DFT results

| Formula | Symmetry | Case | Method | Remark | Result |
|---|---|---|---|---|---|
| FePt2Ga | I4/mmm | - | r²SCAN | - | mean density of states in a window of roughly ±0.2 eV centred on EF 0.376 states/eV per atom; mean Fermi velocity ⟨vF⟩ 5.853 10⁵ m/s; spin polarization P close to the Fermi level -42.37 %; isotropic shear modulus μ (Hill approximation) 69.58 GPa; Young's modulus E in the Hill approximation 187.9 GPa; C11 278.7 GPa |
| (11-20)-oriented SrPt₂Si surface | #180 | 7.2-Å-thick slab | r²SCAN+SOC | - | mean density of states in a window of roughly ±0.2 eV centred on EF 0.490 states/eV per atom |
| V2Al3 | P4/m | (110) surface, 8.5 Å film | LDA | - | mean density of states in a window of roughly ±0.2 eV centred on EF 0.837 states/eV per atom |
| YCo₂BGe | - | (100) film, ca. 7 Å thick, in the ordered crystal's own setting, outermost Co sites occupied by Pt | optPBE-vdW | - | mean density of states in a window of roughly ±0.2 eV centred on EF 0.519 states/eV per atom |
| TiVCoAl | - | (110) film, about 8 Å thick, with Zn for the outermost Al | PBEsol | - | mean density of states in a window of roughly ±0.2 eV centred on EF 0.931 states/eV per atom; spin polarization P close to the Fermi level 47.69 %; maximum site-projected spin moment 1.264 μ_B |
| Mg2Ag3In | P-3m1 | (10-10) surface, 12.2 Å film | r²SCAN | - | mean density of states in a window of roughly ±0.2 eV centred on EF 0.282 states/eV per atom |
| (101)-oriented MnFe₂Ni₃ surface | #123 | 4.8-Å-thick slab | SCAN+rVV10 | - | mean density of states in a window of roughly ±0.2 eV centred on EF 0.644 states/eV per atom; spin polarization P close to the Fermi level -49.82 %; maximum site-projected spin moment 3.860 μ_B |
| SrRu₂Ge₂ | #139 | - | WC | - | mean density of states in a window of roughly ±0.2 eV centred on EF 0.422 states/eV per atom |
| (100)-oriented CaPt₂AlGe surface | #129 | 8.2-Å-thick slab | HSE06 | - | mean density of states in a window of roughly ±0.2 eV centred on EF 0.365 states/eV per atom |
| Ag₅Al | #189 | - | r²SCAN | - | mean density of states in a window of roughly ±0.2 eV centred on EF 0.255 states/eV per atom |
| ZrNbRu2 | Fm-3m | (110) surface, 9.0 Å film | vdW-DF-C09 | doubtful | mean density of states in a window of roughly ±0.2 eV centred on EF 0.619 states/eV per atom |
| Cu7Al3 | C2/m | - | r²SCAN | - | mean density of states in a window of roughly ±0.2 eV centred on EF 0.250 states/eV per atom |
| SrCd2Ge2 | I4/mmm | (100) surface, 6.7 Å film | rev-vdW-DF2 | - | mean density of states in a window of roughly ±0.2 eV centred on EF 0.449 states/eV per atom |
| Na₆CdGe₂ | #12 | - | HSE12s | - | mean density of states in a window of roughly ±0.2 eV centred on EF 0.057 states/eV per atom |
| (001)-oriented VMo₂ surface | #139 | 9.2-Å-thick slab | PBEsol | - | mean density of states in a window of roughly ±0.2 eV centred on EF 1.638 states/eV per atom |
| (10-10)-oriented MoNi₅ surface | #189 | 7.5-Å-thick slab | r²SCAN+rVV10 | - | mean density of states in a window of roughly ±0.2 eV centred on EF 1.134 states/eV per atom |